First-principles data

rutile-type iridium(IV) oxide, neutral oxygen vacancy defect, supercell size: 24 atoms
functional: DFT (LDA)
density of states within about 0.4 eV of the Fermi energy: 0.483 states/eV per atom

monoclinic Hf5Zr2NbN8 in Pm, oxygen substitutional on nitrogen (site 4 of 8), x_O = 12.5%
functional: RPBE
density of states within about 0.4 eV of the Fermi energy: 0.308 states/eV per atom

PbSnSTe in R3m, neutral S vacancy, 28-atom cell, from the pure elements
functional: DFT-r2SCAN
formation enthalpy: 2.3 eV

(11-20) hexagonal RhCo surface in P-6m2, d_slab = 5.3 Å
functional: RPBE
calculated band gap: 0.0 eV

ZnSnO3 in C2/m
functional: DFT-PBE
remark: doubtful
directional harmonic mean hole mass ⟨1/mh*⟩⁻¹: 3.040 m0

gamma-platinum dibismuthide, neutral bismuth vacancy defect (site 1 of 3), supercell size: 27 atoms
functional: DFT-PBE
density of states within about 0.4 eV of the Fermi energy: 0.445 states/eV per atom

Ga6P3Sb2As in C2
functional: DFT-r2SCAN
bulk modulus K: 71 GPa

monoclinic Sn4S7Se in Pm, antimony substitutional on tin (site 4 of 4), substitution level 1/8
functional: PET-OMat-S+D3(BJ) (machine-learned potential)
substitution energy: 1.0 eV